- Sc4FeIr3 in I4/mmm, 193Ir Mössbauer spectrum: DFT (r2SCAN) mean isomer shift against Ir metal 1.44 mm/s
- tetragonal MgMo2Ir3 in P4/mmm, 193Ir Mössbauer effect: DFT (r2SCAN) mean isomer shift against Ir metal 0.90 mm/s
- Ti5Ir6Ga in Immm, 193Ir Mössbauer spectrum: DFT (r2SCAN) mean isomer shift against Ir metal 0.92 mm/s
- hexagonal Ir2Al5 in P6_3/mmc, 193Ir Mössbauer effect: DFT (r2SCAN) mean isomer shift against Ir metal 0.50 mm/s
- orthorhombic Y5ZrIr6 in Immm, 193Ir Mössbauer effect: DFT (r2SCAN) mean isomer shift against Ir metal 1.36 mm/s
- orthorhombic Sc6Fe2Ir in Immm, 193Ir Mössbauer effect: DFT (r2SCAN) mean isomer shift against Ir metal 1.87 mm/s
- tetragonal Sr11Ir4O24 in I4_1/a, 193Ir Mössbauer effect: DFT (r2SCAN) mean isomer shift against Ir metal 1.39 mm/s
- tetragonal SrIr2Al2 in P4/nmm, 193Ir Mössbauer effect: DFT (r2SCAN) mean isomer shift against Ir metal 1.08 mm/s
- tetragonal Y4TiIr5 in P4/mmm, 193Ir Mössbauer effect: DFT (r2SCAN) mean isomer shift against Ir metal 1.31 mm/s
- tetragonal LaIr2Al2 in P4/nmm, 193Ir Mössbauer effect: DFT (r2SCAN) mean isomer shift against Ir metal 1.11 mm/s
- monoclinic Ba2SnIr3O12 in C2, 193Ir Mössbauer effect: DFT (r2SCAN) mean isomer shift against Ir metal 0.34 mm/s
- tetragonal Y2Ir3AuGa4 in P-4m2, 193Ir Mössbauer effect: DFT (r2SCAN) mean isomer shift against Ir metal 0.55 mm/s
- tetragonal NbV2Ir3 in P4/mmm, 193Ir Mössbauer effect: DFT (r2SCAN) mean isomer shift against Ir metal 1.22 mm/s
- tetragonal La2MgIr4P3 in P-4m2, 193Ir Mössbauer effect: DFT (r2SCAN) mean isomer shift against Ir metal -0.02 mm/s
- monoclinic Cr2Co3Ir3 in Pm, 193Ir Mössbauer effect: DFT (r2SCAN) mean isomer shift against Ir metal 1.07 mm/s
- orthorhombic Hf2Ir5Pt in Pbam, 193Ir Mössbauer effect: DFT (r2SCAN) mean isomer shift against Ir metal 0.43 mm/s